Simulation summary

We ran rev-vdW-DF2 on HCHO* dissociation to HCO* + H* at the (111) surface of nickel (remark: not checked against measurements) and found that its reaction energy (each species adsorbed separately) is -0.39 eV.
When the gas-phase electron-impact dissociative ionization W(CO)3(NH3) + e⁻ → NH3⁺ + W(CO)3 + 2e⁻ is calculated with B2GP-PLYP-D3(BJ)//ωB97X-D3(BJ) (remark: not checked against measurements), the thermochemical threshold energy at 0 K is 11.74 eV.
We ran RPBE//r²SCAN+rVV10 on the reaction Zr(dmae)2* + 2 F* → Zr vacancy + ZrF2(dmae)2(g) (dmae = 2-dimethylaminoethoxide) at a top Zr atom (originally bonded to 6 F) on beta-ZrF4 (100) (1.54 nm² surface cell) (remark: not checked against measurements; a state may be metastable) and found that its desorption energy of the etch product is 0.18 eV.
When substitutional P on the Si site at the Si-terminated CoSi2(111)/Ta-terminated WC-type TaN(0001) coincidence interface (solute coverage 1 atom per 0.86 nm², 7:12 coincidence cell, 10.9° rotation, TaN strained -2.2% and -2.2%) is calculated with DFT (r2SCAN) (remark: not checked against measurements; an idealized interface, with no sites tried inside the TaN), the segregation energy from a substitutional site in bulk CoSi2 (negative if bound) (most stable site) is -0.58 eV.
When Ni on B's site in BN in F-43m is calculated with hybrid DFT (HSE06) (remark: this method missed its lab check on levels), the zero phonon line (electron capture at charge 0) is 3.05 eV, the relaxation energy (electron capture at charge 0) is 0.48 eV, the mean phonon energy (electron capture at charge 0) is 128 meV, the lower bound on the Huang Rhys factor (electron capture at charge 0) is 3.7, the classical barrier to nonradiative capture (electron capture at charge 0) is 3.44 eV and the emission peak if radiative (electron capture at charge 0) is 2.57 eV.
When the polar o-phase of HfO2 (Pca2₁) ((101) film at -3% in-plane biaxial strain, single-domain switching via the tetragonal structure) is calculated with HSE06 on r²SCAN+rVV10 geometries (remark: the tetragonal structure is no minimum here, so the path may pass by others), the calculated band gap (at the transition state) is 6.4 eV.
When the isolated neutral Be–Co diatomic system (collision: head-on, energy: CM frame, electronic state: lowest found) is calculated with scalar-relativistic Hartree-Fock (remark: not checked against measurements), the distance of closest approach (at 10 eV) is 1.216 Å, the distance of closest approach (at 30 eV) is 0.909 Å, the distance of closest approach (at 100 eV) is 0.659 Å, the distance of closest approach (at 300 eV) is 0.4641 Å, the distance of closest approach (at 1000 eV) is 0.2899 Å and the distance of closest approach (at 3000 eV) is 0.1751 Å.
We ran rev-vdW-DF2 on SiH4 adsorbed on Mo(110) precovered with 1.7 (CH3)3CN per nm² (1.75 nm² cell) (remark: this method missed its lab check on clean surfaces; an adsorbed state may be short-lived; it may split as it lands) and found that its adsorption energy (negative if bound) is -2.58 eV.
When the reaction SiH2Cl2(g) → SiH2Cl* + Cl* (dissociative adsorption) at the two atoms of one dimer (bare Si and bare Si) on hydrogen-covered Si(001)-(2×1) surface, apart from the reaction site, with one antimony atom in the nearest equivalent top-layer site that has no bond to the reaction site (no H on Sb, 2.36 nm² surface cell) is calculated with transition-state theory on r²SCAN+rVV10 (remark: this method missed its lab check on barriers), the log10 of the rate of crossing the barrier in s⁻¹ (from the gas at 1 Torr, per free site, 400 °C) is 3.3, the log10 of the rate of crossing the barrier in s⁻¹ (from the gas at 1 Torr, per free site, 600 °C) is 2.9, the log10 of the rate of crossing the barrier in s⁻¹ (from the gas at 1 Torr, per free site, 800 °C) is 2.6, the log10 of the rate of crossing the barrier in s⁻¹ (from the gas at 1 Torr, per free site, 1000 °C) is 2.5, the log10 of the rate constant of crossing the barrier in s⁻¹ (from the adsorbed state, 400 °C) is 11.5 and the log10 of the rate constant of crossing the barrier in s⁻¹ (from the adsorbed state, 600 °C) is 11.6.
When aqueous-phase scission of the hafnium–oxygen bond in Hf(OH)3-OHf(OH)3 (a molecular model for HfO2) by the F⁻ ion (1 further explicit water, etchant at 1 mol/L, a path on which the metal first binds the new group) is calculated with PBE0-D3(BJ)/SMD//B3LYP-D4 (remark: this method missed its lab check; includes the metal's uptake of water; the metal may hold too few waters; with so few waters the separated reactants lie too high, so the etchant seems too reactive; forms with a further bridge, which can be much lower, were left out), the Gibbs energy of the reactant complex relative to the separated reactants (25 °C) is -31.6 kJ/mol, the Gibbs energy of the first transition state relative to the separated reactants (Hf-F forms, 25 °C) is -26.9 kJ/mol, the Gibbs energy of the first intermediate relative to the separated reactants (with the bond whole and a new group other than water on the metal, 25 °C) is -90.0 kJ/mol, the Gibbs energy of the second transition state relative to the separated reactants (H transfer, 25 °C) is -38.2 kJ/mol, the Gibbs energy of the second intermediate relative to the separated reactants (with the bond whole and a new group other than water on the metal, 25 °C) is -88.2 kJ/mol and the Gibbs energy of the third transition state relative to the separated reactants (Hf-O breaks, 25 °C) is -29.5 kJ/mol.
When an O atom (bonded to 1 In and 2 Zn; 2.22 Å from the defect) at an O vacancy (charge +2; the missing O was bonded to 3 In and 2 Zn; nearest metals In at 2.0 Å, In at 2.4 Å, Zn at 2.5 Å, Zn at 2.7 Å and In at 2.7 Å) in amorphous indium-zinc oxide (1:1 In:Zn) is calculated with HSE06 on r²SCAN geometries (remark: such values missed their lab check; a learned potential made the glass), the quadrupole coupling C_Q of ¹⁷O is 4.31 MHz.
When the reaction Si-O + H2O → Si-OH + H-O of one molecule with one Si-O bond in phosphosilicate glass with one P to eight Si (modelled as Si32P4O74) (at one 1.63 Å bond picked for a low transition state, with the attacked Si bonded to 4 O, and the leaving O to 2 Si at an angle of 126° to the bond) is calculated with PBE0-D3(BJ) on r²SCAN+rVV10 geometries (remark: barely checked against measurements; the glass is a bond-switching model; probably about 0.2 eV too low, to judge by coupled cluster on molecules), the transition-state energy (relative to the free gas and the empty glass) is 0.37 eV and the activation barrier (from the molecule's lowest state beside the bond) is 0.71 eV.
We ran B2GP-PLYP-D3(BJ)//ωB97X-D3(BJ) on the Rh(CO)3 + F⁻ channel of DEA to gaseous RhF(CO)3 (remark: not checked against measurements) and found that its thermochemical threshold energy at 0 K is 0.84 eV.
We ran rev-vdW-DF2//r²SCAN+rVV10 on the reaction N-[C3H7Cl2Si]* + MoCl5 → N-MoCl4* + [C3H7Cl2Si]Cl at a full inhibitor layer of trichloro(propyl)silane (bound by Si(nPr)Cl3 + H* → SiC3H7Cl2* + HCl; 2.6 per nm²), less one molecule per cell, on amorphous Si3N4 with 4.3 NH2 and 4.3 NH per nm² (1.16 nm² cell) (remark: not checked against measurements; from a constrained structure, not a true saddle; its edge-sharing tetrahedra may be unusually reactive; one patch of a glass that a learned potential made; the slab has a lower form) and found that its transition-state energy (relative to the separated reactants) is 1.78 eV and its activation barrier (from the adsorbed state) is 2.32 eV.
We ran LAK on r²SCAN geometries on an O atom (bonded to 2 In, 1 Ga and 1 Zn; to 1 In, 1 Ga and 1 Zn without the defect; 2.61 Å from the defect) at an O vacancy holding two H (charge 0; as two H on metals; the missing O was bonded to 3 In and 1 Zn; nearest metals Zn at 2.1 Å, In at 2.2 Å, In at 2.3 Å, In at 2.5 Å and Zn at 3.1 Å) in a-InGaZnO (In:Ga:Zn = 4:2:3) (remark: such values missed their lab check; a learned potential made the glass) and found that its quadrupole coupling C_Q of ¹⁷O is 2.03 MHz.
We ran RPA+rSE@PBEsol//r²SCAN+rVV10 on SiH4 on Si(100)-(2×1) with each dimer atom capped by a single H (adsorbed as the whole molecule, 0.85 per square nanometre) (remark: not checked against measurements) and found that its adsorption energy (negative if bound) is -0.21 eV.
We ran DFT (r2SCAN) on the Σ3 (55-1)/(117)[1-10] asymmetric tilt grain boundary in rock-salt TaC (remark: a lower structure may exist) and found that its shortest C-C distance is 1.53 Å, its shortest C-Ta distance is 2.07 Å and its shortest Ta-Ta distance is 2.61 Å.
We ran binary-encounter-Bethe (BEB) theory on Hartree-Fock orbitals with an ωB97M-V threshold on gaseous AgH (name: silver monohydride) (remark: not checked against measurements; Hartree-Fock's electronic state may differ from DFT's) and found that its total electron-impact ionization cross section at 70 eV is 5.55 Å², its total electron-impact ionization cross section at 100 eV is 5.49 Å², its total electron-impact ionization cross section at 200 eV is 4.60 Å², its total electron-impact ionization cross section at 500 eV is 2.88 Å² and its total electron-impact ionization cross section at 1000 eV is 1.80 Å².
When the etch step (*O)3SiF + CF4(g) → (*O)2SiF2 + *OCF3 (CF4 breaking the Si-O back bond) on α-cristobalite SiO2(101) surface with 4.9 single silanols/nm² (1.63 nm² surface cell) is calculated with HSE06-D3(BJ)//r²SCAN+rVV10 (remark: not checked against measurements), the adsorption energy before reaction (negative if bound) is -0.15 eV and the reaction energy (from the separated reactants to the product) is 0.53 eV.
We ran DD-PBE0 on interstitial H in amorphous In-Zn-O with an In/Zn atomic ratio of 1/5 (sample-averaged) (remark: a learned potential made the glass; not checked against measurements) and found that its transition level below conduction band (+1/-1, between each charge's most stable site, counting only the hydride at -1) is -0.60 eV.
When a Si atom (bonded to H and 3 Cl) of intact adsorbed SiHCl3 on bare Ru(0001) slab (areal coverage of 0.99 per square nanometer) is calculated with PBEsol ΔSCF on r²SCAN+rVV10 geometries (remark: not checked against measurements; at best metastable, as a reacted form is lower), the core-level Si 2p3/2 binding-energy shift (relative to Si bonded to H and 3 Cl in gaseous SiHCl3, after adding the adsorbate-free surface's work function) is -1.47 eV.
When the aqueous Si(OH)2F-OSi(OH)3 + H3PO4 + H3O⁺ reaction (Si–O cleavage, SiO2 cluster model) (associative mechanism, 3 additional explicit waters, preformed etchant complex at 1 mol/L) is calculated with LC-ωPBE-D3(BJ)/SMD//B3LYP-D4 (remark: this method missed its lab check), the Gibbs energy barrier at 25 °C (largest rise from the reactants or any minimum reached first) is 51.0 kJ/mol and the log10 of the Eyring rate per bond in s⁻¹ (25 °C, 1 mol/L of preassociated etchant) is 3.9.
We ran a collision-limit estimate on ωB97M(2)//PBE0-D3(BJ) with Lindemann falloff on the gas-phase reaction Rh(MeCp)(chd) → Rh(chd) + MeCp (chd: 1,3-cyclohexadiene) (remark: not checked against measurements; far from the other functionals; a structure keeps a stray imaginary mode) and found that its log10 of an upper bound on the rate constant in s⁻¹ (300 °C, in 100 Pa of N2) is -23.0.
We ran PBE0-D3(BJ)/SMD//B3LYP-D4 on the aqueous cleavage of the Si-O bond of Si(OH)3-OSi(OH)F2 (a cluster model of SiO2) by HF (3 further explicit waters, etchant at 1 mol/L, associative path) (remark: this method missed its lab check) and found that its Gibbs energy barrier at 25 °C (largest rise from the reactants or any minimum reached first) is 37.0 kJ/mol and its log10 of the Eyring rate per bond in s⁻¹ (25 °C, 1 mol/L of etchant) is 6.3.
We ran DFT (r2SCAN) on an In atom (with a share of the trapped electrons; neighbours O at 2.09, 2.23, 2.31 and 2.59 Å; nearest metal Zn at 2.50 Å; 4.33 Å from the defect) at interstitial H (charge -1; as a hydroxyl; nearest metals Ga at 2.5 Å, Zn at 2.6 Å, Ga at 2.6 Å, In at 2.8 Å and Ga at 3.0 Å) in amorphous InGaZnO4 generated with a cooling rate of 270 K/ps (remark: a learned potential made the glass; metals trap two of the electrons, and in HSE06 such forms are almost never as stable as charge +1; includes a lasting rearrangement of the glass) and found that its gain of s electrons in the atom's sphere (relative to the same atom without the defect) is 0.25.
We ran DFT (r2SCAN) on an In atom (with a share of the trapped electrons; neighbours O at 2.14, 2.24, 2.37, 2.41 and 2.47 Å; nearest metal In at 2.72 Å; 2.52 Å from the defect) at an O vacancy holding one H (charge -1; as H on metal; the missing O was bonded to 2 In and 2 Ga; nearest metals Ga at 1.9 Å, Ga at 2.4 Å, In at 2.5 Å, In at 2.6 Å and In at 2.7 Å) in amorphous indium-gallium oxide (1:2 In:Ga) (remark: not checked against measurements; a learned potential made the glass; metals trap two of the electrons, and in HSE06 such forms are almost never as stable as charge +1; without the cell's charged background, about 0.2 eV higher per unit of positive charge; with the core hole its sign may differ) and found that its initial-state In 1s binding-energy shift (relative to its element's mean in the defect-free film) is 0.54 eV and its initial-state In 1s binding-energy shift (relative to the same atom without the defect) is 0.29 eV.
We ran a mean-field microkinetic model on r²SCAN+rVV10//rev-vdW-DF2 (worse than guessing on published processes) on thermal ALD of RhSi on Si-terminated MnP-type RhSi(011) (b < a < c) using Rh(CH2CHCH2)3 followed by SiH3CH3 (doses: 10 Pa for 2 s then 100 Pa for 10 s, with 5 s purges) (remark: this model missed its lab check; growth from the precursor alone may be false; the precursor already loosens a ligand as it lands; the model has no sink for the precursor's carbon, so any that stays limits growth; self-limited growth, with solid C favoured) and found that its net Rh growth per cycle (200 °C) is 1.7 atoms/nm², its net Si growth per cycle (200 °C) is 2.3 atoms/nm², its net Rh growth per cycle (300 °C) is 2.8 atoms/nm² and its net Si growth per cycle (300 °C) is 3.8 atoms/nm².
When Si–Ge oxidation by H2O2(aq) in SiGe modeled as the Si(SiH3)2(OH)-GeH3 cluster (stepwise oxidation mechanism, 3 additional explicit waters, etchant concentration 1 mol/L) is calculated with B3LYP-D4/C-PCM (remark: this method missed its lab check; ωB97M-V's barriers for Ge and SiGe are far above those from measured etch rates), the Gibbs energy rise at 25 °C (between the two points that set ωB97M-V's barrier) is 86.1 kJ/mol.
We ran r²SCAN+rVV10 on tetragonal P42/nmc HfO2 with Ga substituting 18.8% of the cation sites and charge-compensating vacancies on 4.69% of the O sites (zero stress, one Hf26Ga6O61 special quasirandom structure (SQS)) (remark: this method missed its lab check; the tetragonal cell is distorted, and is tetragonal only on average) and found that its energy relative to the polar Pca21 phase is -45.1 meV per formula unit.
We ran rev-vdW-DF2 on NO adsorbed on Si-terminated Mo5Si3(110) and found that its zero-point energy change on adsorption is 0.06 eV, its net Bader charge on the adsorbate is -1.54 e, its work function change on adsorption (one adsorbate per 1.01 nm²) is 0.18 eV and its highest harmonic wavenumber of the adsorbate is 812 cm-1.
We ran PBEsol on r²SCAN geometries on an extra Li atom in amorphous Ta4N5 (relaxed from the largest voids, mean over sites) (remark: the same calculation in r2SCAN missed its lab check; a learned potential made the glass; the glass settled further at some sites; single hops understate the barrier to diffusion) and found that its barrier of the easiest single hop is 1.11 eV and its solution energy at the easiest hop's saddle (against bulk Li) is -0.07 eV.
When the gas-phase reaction Mo(EtCp)2H2 → Mo(EtCp)H2 + EtCp is calculated with a collision-limit estimate on ωB97M-V//PBE0-D3(BJ) (remark: not checked against measurements; unsure, as CCSD(T) disagrees; a ground state's spin is unsure), the log10 of an upper bound on the high-pressure rate constant in s⁻¹ (200 °C) is -29.3, the log10 of an upper bound on the high-pressure rate constant in s⁻¹ (300 °C) is -20.0 and the log10 of an upper bound on the high-pressure rate constant in s⁻¹ (400 °C) is -13.5.